{"compound": "Ag2HgSnS4", "space_group": "I-4", "method": "DFT-HSE06", "calculated VBM–CBM gap [eV]": 1.09, "experiment": "Ag2HgSnS4 (orthorhombic): band gap = 1.45 eV (77 K)"}
{"compound": "Gd2Pt", "space_group": "Pnma", "method": "DFT-r2SCAN", "bulk modulus K [GPa]": 71}
{"compound": "Mn3Ru6Sn2Sb", "space_group": "P-3m1", "method": "DFT-r2SCAN", "magnetic moment [Bohr magnetons per atom]": 0.00}
{"compound": "Cu24Al7Sn", "space_group": "Fm-3m", "system": "(100) surface", "method": "DFT-r2SCAN", "surface energy [J/m²]": 1.68}
{"compound": "hexagonal BiPO4", "space_group": "P3121", "method": "DFT-r2SCAN", "rigidity modulus [GPa]": 42, "modulus of elasticity in tension [GPa]": 104}
{"compound": "HgBe4Te5", "space_group": "I-4", "system": "H at an interstitial site", "method": "r2SCAN, against HSE06's band edges", "donor level below the CBM [eV]": 1.65, "acceptor ionization energy ΔE_A from the valence band edge [eV]": 0.89, "depth of the defect's deepest level from the nearer band edge [eV]": 0.89, "ΔE_form(H_i, q = +1) at the VBM [eV]": 1.21}
{"compound": "BiAlO4", "space_group": "P-42_1m", "method": "DFT-r2SCAN", "magnetic moment [Bohr magnetons per atom]": 0.00}
{"compound": "NaMg6AlGe3O13(OH)F", "space_group": "P-1", "method": "DFT-HSE06", "calculated VBM–CBM gap [eV]": 4.86}
{"compound": "Hf5Ti2N8", "space_group": "Immm", "method": "DFT-r2SCAN", "rigidity modulus [GPa]": 183, "modulus of elasticity in tension [GPa]": 444}
{"compound": "Sn2(CN2)3", "space_group": "R-3c", "method": "DFT-HSE06", "calculated VBM–CBM gap [eV]": 2.63}
{"compound": "Sr10V6O25", "space_group": "P-6", "method": "an optimally tuned hybrid (PBE-based, with a spin-orbit correction)", "calculated smallest vertical gap minus fundamental gap at the optimally tuned hybrid level [eV]": 0.00}
{"compound": "NaRhSn(101) surface", "space_group": "Pnma", "method": "DFT-r2SCAN", "remark": "on (101), C next to Na and Rh, O to Na, Rh and Sn", "dissociation barrier of adsorbed CO2 (r2SCAN) [eV]": 1.40, "r2SCAN TS energy for CO2 dissociation relative to the gas-phase molecule and clean surface [eV]": -0.17}
{"compound": "γ′-Ni4N(111) surface", "method": "DFT-r2SCAN", "work function [eV]": 5.20}
{"compound": "Al2Hf4N3", "space_group": "P-3m1", "method": "DFT-r2SCAN", "magnetic moment [Bohr magnetons per atom]": 0.00}
{"compound": "Ti5W4Al2B4C5", "space_group": "P63/mmc", "method": "DFT-r2SCAN", "volume per atom [Å³ per atom]": 10.9}
{"compound": "PbLaMgTaO6", "space_group": "R3", "method": "DD-r2SCANH with spin-orbit coupling", "calculated VBM–CBM gap [eV]": 5.12}
{"compound": "Lu6PdCl10", "space_group": "P-1", "method": "DFT-r2SCAN", "magnetic moment [Bohr magnetons per atom]": 0.00}
{"compound": "HgMoO4", "space_group": "C2/c", "system": "(110) surface, on: cation", "method": "r2SCAN+U", "remark": "with the H2O split", "H2O adsorption energy at a metal or metalloid cation site [eV]": -0.87, "H2O adsorption energy minus NH3 adsorption energy on a metal/metalloid cation [eV]": 0.36}
{"compound": "Rb4Ba4TiNb2WO15(O2)", "space_group": "P1", "method": "DFT-r2SCAN", "E_form [eV atom⁻¹]": -2.74}
{"compound": "Sr2MgCdSb2Te(01-18) surface", "space_group": "R3m", "method": "r2SCAN+rVV10", "surface energy [J/m²]": 0.62}
{"compound": "CdSnO3(112) surface", "space_group": "Pnma", "method": "DFT-r2SCAN", "surface energy [J/m²]": 1.37}
{"compound": "ZnMo2O4", "space_group": "Pmma", "method": "r2SCAN+U", "magnetic moment [Bohr magnetons per atom]": 0.00}
{"compound": "HfTaMn4", "space_group": "P-6m2", "system": "(10-12) surface", "method": "DFT-r2SCAN", "surface energy [J/m²]": 2.53}
{"compound": "CuGaSnS4", "space_group": "I-4", "method": "DFT-HSE06", "volume per atom [Å³ per atom]": 22.2}